First-principles data

| crystal | symmetry | system | method | result |
|---|---|---|---|---|
| MgAu8 | I4/mmm | - | r2SCAN | wavelength of the dip in reflectivity 440 nm; reflectivity at the dip 42 % |
| BaZn$_{2}$Ti$_{2}$O$_{7}$ | Imm2 | - | r2SCAN + spin-orbit coupling | spin splitting of the valence band 10 meV; energy separation of the spin-split conduction bands 2 meV |
| NaAtBr$_{2}$ | R$\bar{3}$m | - | r2SCAN+rVV10 | convex hull distance ΔE$_{hull}$ 48 meV atom⁻¹; D$_{calc}$ 4.49 g/cm3; ΔH$_{f}$ (incl. SOC) -0.958 eV atom⁻¹ |
| Sr$_{6}$Sb$_{2}$AsP | P2$_{1}$/c | - | r2SCAN+rVV10 | mean atomic volume 37 Å^3/atom |
| Rb$_{2}$Sr$_{2}$NpO$_{6}$ | C2/m | - | r2SCAN+U | 2p orbital population per O atom (occupied states) 4.9; barycentre of the filled part of the O 2p band referenced to the valence band edge E$_{v}$ -1.50 eV |
| PdGaSb | F$\bar{4}$3m | - | r2SCAN | centre of gravity of the occupied Sb 5s states with respect to the Fermi energy -9.67 eV; 5p orbital population per Sb atom (occupied states) 3.2; centre of gravity of the occupied Sb 5p states with respect to the Fermi energy -3.86 eV |
| Mg$_{2}$RuZn$_{6}$ | C2/m | - | r2SCAN | bare plasma frequency ω$_{pl}$ 3.65 eV; rms Fermi velocity ⟨v_F²⟩^(1/2) 5.50 ×10⁵ m/s; ρλ 21.8 ×10⁻¹⁶ Ω m²; smallest principal plasma frequency 3.12 eV; maximum plasma frequency 4.52 eV; resistivity scaling figure of merit ρλ for the best axis 15.1 ×10⁻¹⁶ Ω m² |
| Ni$_{15}$Zn$_{4}$Al | P4/mmm | - | r2SCAN | net spin moment 0.3 Bohr magnetons per atom |
| LiThPdGe$_{2}$ | I$\bar{4}$m2 | - | r2SCAN | Th 6d contribution to N(E$_{F}$) in states per eV per Th atom 0.39; Th 5f contribution to N(E$_{F}$) in states per eV per Th atom 0.18; Pd 4d contribution to N(E$_{F}$) in states per eV per Pd atom 0.15; Ge 4s contribution to N(E$_{F}$) in states per eV per Ge atom 0.013; Ge 4p contribution to N(E$_{F}$) in states per eV per Ge atom 0.22 |
| VWIr2 | Cmmm | 193Ir Mössbauer spectrum | r2SCAN | isomer shift at Ir nuclei with respect to a metallic Ir absorber 1.05 mm/s |
| Y2IrIn | P4/mmm | - | r2SCAN | reflectivity (450 nm) 46 %; reflectivity (550 nm) 46 %; reflectivity (633 nm) 51 %; reflectivity (650 nm) 52 % |
| Ca$_{4}$Nb$_{2}$O$_{9}$ | P2$_{1}$/c | - | r2SCAN + spin-orbit coupling | spin splitting of the valence band 0.00 meV; α (VB spin splitting) 0.00 eV Å; energy separation of the spin-split conduction bands 0.00 meV; spin-splitting coefficient α for conduction electrons 0.00 eV Å |
| NbPt$_{8}$Ga$_{2}$ | C2/m | - | r2SCAN | formation energy per atom -0.5 eV atom⁻¹ |
| LaY3O6 | Ia-3 | - | r2SCAN | mean La Bader volume 19.0 Å^3; mean Y Bader volume 13.2 Å^3; mean O Bader volume 16.5 Å^3 |
| AcBrCl$_{2}$ | Pm | - | r2SCAN+rVV10 | barycentre of the filled part of the Cl 3p band referenced to the valence band edge E$_{v}$ -1.65 eV |
| C$_{17}$H$_{15}$IO$_{2}$S | P$\bar{1}$ | - | r2SCAN+rVV10 | principal component of the electric field gradient at the sulfur site -19.6 ×10²¹ V/m²; sulfur electric field gradient (EFG) asymmetry parameter 0.20; magnitude of the S quadrupole coupling constant 32.9 MHz; highest nuclear quadrupole resonance frequency of sulfur 16.6 MHz; principal component of the electric field gradient at the iodine site 107 ×10²¹ V/m²; iodine electric field gradient (EFG) asymmetry parameter 0.05 |